When LuRuZn4 [F-43m] is calculated with rVV10 (remark: without LO-TO splitting), the highest zone-center phonon is 307 cm-1.
We ran PBEsol+SOC on LiFeI4 [No. 10] and found that its magnetic moment is 0.7 μB/atom.
We ran optB88-vdW on Li4NCl [R-3m] (+1.5% biaxial strain in the (10-10) plane) and found that its energy relative to the unstrained cell is 1.591 meV/atom and its mean in-plane stress, positive in tension is 1.319 GPa.
We ran r2SCAN on CaPd5AlGa [Cmmm] and found that its density is 8.770 g/cm³, its mean distance to the nearest neighbour is 2.649 Å, its lattice constant a is 5.853 Å, its lattice constant b is 14.79 Å and its lattice constant c is 5.851 Å.
We ran r2SCAN on MnFe8Pt2Ni [No. 25] and found that its density of states within about 0.4 eV of the Fermi level is 0.726 states/eV per atom, its spin polarisation near the Fermi level is -56.67 % and its largest spin moment on one atom is 3.342 μB.
We ran SCAN on K2TiPoO6 [No. 225] and found that its formation energy is -1.9 eV/atom.
When MgCu5S5Se [No. 156] is calculated with r2SCAN+D4, the density of states within about 0.4 eV of the Fermi level is 0.669 states/eV per atom.
When ZrPt2Se3Te3 [No. 156] is calculated with HSE06+D3(BJ), the volume is 22 Å³/atom.
We ran B3PW91 on Ba3SrNb2O9 [No. 164] (+1.2% [11-20] uniaxial strain) and found that its calculated smallest direct gap is 4.767 eV.
We ran r2SCAN on TaMoN2 [No. 25] (Pmm2-type order, 17% pairs of dissimilar atoms) and found that its calculated band gap is 0.0 eV.
When Cd2Zn4S5Te [P3] is calculated with HSE06, the calculated smallest direct gap is 2.651 eV.
We ran PBEsol+DMFT on Ir8Ni [No. 139] (at p = 10 GPa) and found that its calculated band gap is 0.0 eV.
We ran HSE06 on Pb2AlNbO6 [No. 225] and found that its Poisson's ratio (Hill average) is 0.279, its longitudinal speed of sound in a polycrystal is 6.063 km/s, its transverse speed of sound in a polycrystal is 3.358 km/s and its elastic Debye temperature is 486.7 K.
We ran PET-MAD-S 1.6 (machine-learned potential) on YScZnIn [No. 216] and found that its volume is 23 Å³/atom.
When AlB2 (aluminum diboride) [No. 191] (+3% [11-20] uniaxial strain) is calculated with r2SCAN+rVV10, the volume is 9 Å³/atom.
When FrCrSe2 [R-3m] is calculated with HSE06, the lattice constant a is 3.923 Å, the lattice constant c is 24.42 Å, the density is 6.629 g/cm³ and the mean distance to the nearest neighbour is 2.852 Å.